DFT results

According to HSE06@PBE, an aluminum substitutional on gallium (3-fold site) in C1 Ga2 S1 [Cm] (1 in every 16, with +3.6% equibiaxial strain parallel to (10-10) in the ordered crystal's frame) has a theoretical energy separation between the highest filled and lowest empty states of 1.762 eV.
According to LDA, an oxygen substitutional on nitrogen in Al2 N1 P1 [P3m1] (sublattice concentration 1/9) has a theoretical energy separation between the highest filled and lowest empty states of 0.000 eV.
At the PBEsol level, a neutral sulfur-site vacancy (next to 1 Hg and 3 Zn) in Hg2 S3 Se1 Zn2 [P3m1] (32-atom host supercell) shows a theoretical energy separation between the highest filled and lowest empty states of 0.110 eV.
At the PBE+D3(BJ) level, Bi2 Cu1 La1 Se5 [P3m1] shows a theoretical energy separation between the highest filled and lowest empty states of 0.000 eV.
At the rSCAN level, a silicon substitutional on arsenic (6-fold site) in As2 Nb1 [C2/m] (8.33% Si-doped) shows a theoretical energy separation between the highest filled and lowest empty states of 0.000 eV.
According to MS2, a neutral tungsten-site vacancy (site 2 of 3) in Mo1 Te8 W3 [Pmm2] (24-atom host supercell) has a theoretical energy separation between the highest filled and lowest empty states of 0.000 eV.
According to PBE0@PBE, a neutral fluorine-site vacancy (site 1 of 3) in Br1 Cs1 F4 [Immm] (24-atom host supercell) has a theoretical energy separation between the highest filled and lowest empty states of 3.482 eV, a total spin magnetic moment of the cell of 1 μ_B and a maximum site-projected spin moment of 0.374 μ_B.
At the HSE06 level, a carbon substitutional on nitrogen in willemite-II Si3N4 (sublattice concentration 1/16) shows a theoretical energy separation between the highest filled and lowest empty states of 2.432 eV and a maximum site-projected spin moment of 0.380 μ_B.
At the B3LYP level, a tin substitutional on niobium in monoclinic InNbO4 (sublattice concentration 1/4) shows a theoretical energy separation between the highest filled and lowest empty states of 0.000 eV, a total spin magnetic moment of the cell of 1 μ_B and a maximum site-projected spin moment of 0.295 μ_B.
According to LDA, a phosphorus substitutional on arsenic (site 7 of 8) in As4 Ga3 In1 [P3m1] (sublattice concentration 1/24) has a theoretical energy separation between the highest filled and lowest empty states of 0.000 eV.
At the PBE+D3 level, a neutral zinc-on-mercury antisite defect in Hg1 Se1 Te2 Zn2 [P3m1] (24-atom host supercell) shows a theoretical energy separation between the highest filled and lowest empty states of 0.025 eV.
At the HSE03 level, Sb3 Se2 Te1 [P-3m1] (remark: doubtful: the k-points may have missed a band edge, or a crossing of bands) shows a theoretical energy separation between the highest filled and lowest empty states of 0.040 eV.
According to r2SCAN, a bismuth substitutional on germanium (site 1 of 2) in Ge1 Si1 [P6_3mc] (sublattice concentration 1/16) has a theoretical energy separation between the highest filled and lowest empty states of 0.000 eV.
According to rVV10, a phosphorus substitutional on tellurium (site 2 of 4) in Mo1 Te4 W1 [P-3m1] (4.17% P-doped) has a theoretical energy separation between the highest filled and lowest empty states of 0.000 eV.
At the PBE level, an aluminum substitutional on zinc (site 3 of 3) in Mg1 O6 Zn5 [P-3m1] (20% Al-doped) shows a theoretical energy separation between the highest filled and lowest empty states of 0.000 eV.
At the LDA level, a neutral titanium-on-chlorine antisite defect in a sheet of As1 Cl1 Ti1 (36-atom host supercell) shows a theoretical energy separation between the highest filled and lowest empty states of 0.000 eV.